DFT results

* dissociation of adsorbed SiHF2 into adsorbed SiF2 and H on W(110): harmonic transition-state theory on RPBE//rev-vdW-DF2 200 °C forward rate constant, log10(k/s⁻¹) 12.3, 300 °C forward rate constant, log10(k/s⁻¹) 12.4, 400 °C forward rate constant, log10(k/s⁻¹) 12.6, log10 of the reverse rate coefficient in s⁻¹ per surface site at 300 °C, for unit coverages of the reacting species 10.8
* SiH2CH3* fragmentation step giving CH3* + SiH2* on an Ru(0001) slab: harmonic transition-state theory on RPBE//rev-vdW-DF2 (remark: a bond is so stretched that an adsorbate may be little more than its pieces; the barrier may be far too high, as the path may not begin at the reactant's lowest pose) 200 °C forward rate constant, log10(k/s⁻¹) -1.3, 300 °C forward rate constant, log10(k/s⁻¹) 1.0, 400 °C forward rate constant, log10(k/s⁻¹) 2.7
* elementary step *Al(CH3)2 + *MoF5 → *Al(CH3)2F + *MoF4 on the Mo(110) surface: harmonic transition-state theory on rev-vdW-DF2 (remark: this method missed its lab check on barriers; only an estimate, as no saddle converged) log10 of the forward rate constant in site⁻¹ s⁻¹ at 200 °C and unit coverages 12.4, log10 of the forward rate constant in site⁻¹ s⁻¹ at 300 °C and unit coverages 12.4, log10 of the forward rate constant in site⁻¹ s⁻¹ at 400 °C and unit coverages 12.4
* dissociation of adsorbed SiCH3 into adsorbed CH3 and Si on Cu(111): harmonic transition-state theory on RPBE//rev-vdW-DF2 200 °C forward rate constant, log10(k/s⁻¹) -5.8, 300 °C forward rate constant, log10(k/s⁻¹) -2.5, 400 °C forward rate constant, log10(k/s⁻¹) -0.2, log10 of the reverse rate coefficient in s⁻¹ per surface site at 300 °C, for unit coverages of the reacting species 10.6
* the reaction Al(CH3)2ClF* → Al(CH3)2F* + Cl* on Al-terminated Al3Ta(110): harmonic transition-state theory on r²SCAN+rVV10//rev-vdW-DF2 (remark: the same calculation in rev-vdW-DF2 missed its lab check on barriers) 200 °C forward rate constant, log10(k/s⁻¹) 5.1, 300 °C forward rate constant, log10(k/s⁻¹) 6.5, 400 °C forward rate constant, log10(k/s⁻¹) 7.4, log10 of the reverse rate coefficient in s⁻¹ per surface site at 300 °C, for unit coverages of the reacting species 6.8
* surface step CH2CH* + O* → C2H2* + OH* on the (0001) face of cobalt: harmonic transition-state theory on optB88-vdW//rev-vdW-DF2 (remark: the same calculation in rev-vdW-DF2 missed its lab check on barriers) log10 of the forward rate constant in site⁻¹ s⁻¹ at 200 °C and unit coverages 3.9, log10 of the forward rate constant in site⁻¹ s⁻¹ at 300 °C and unit coverages 5.6, log10 of the forward rate constant in site⁻¹ s⁻¹ at 400 °C and unit coverages 6.7, log10 of the reverse rate coefficient in s⁻¹ per surface site at 300 °C, for unit coverages of the reacting species 2.0
* the reaction CHNCC* → CCNC* + H* on Al/Co-terminated CoAl(110): harmonic transition-state theory on r²SCAN+rVV10//rev-vdW-DF2 (remark: the same calculation in rev-vdW-DF2 missed its lab check on barriers; the energy of spin polarization is rev-vdW-DF2's; the program warned about an electronic state; the slab's lower magnetic state isn't used) 200 °C forward rate constant, log10(k/s⁻¹) 9.1, 300 °C forward rate constant, log10(k/s⁻¹) 10.0, 400 °C forward rate constant, log10(k/s⁻¹) 10.6, log10 of the reverse rate coefficient in s⁻¹ per surface site at 300 °C, for unit coverages of the reacting species 5.6
* the reaction Si2H6* + Cl* → SiH3SiH2* + HCl* on Sc/Si-terminated ScSi(010) (axes c < a < b): harmonic transition-state theory on r²SCAN+rVV10//rev-vdW-DF2 (remark: the same calculation in rev-vdW-DF2 missed its lab check on barriers; the program warned about an electronic state; a reactant or product has no intact minimum) log10 of the forward rate constant in site⁻¹ s⁻¹ at 200 °C and unit coverages -17.4, log10 of the forward rate constant in site⁻¹ s⁻¹ at 300 °C and unit coverages -12.0, log10 of the forward rate constant in site⁻¹ s⁻¹ at 400 °C and unit coverages -8.2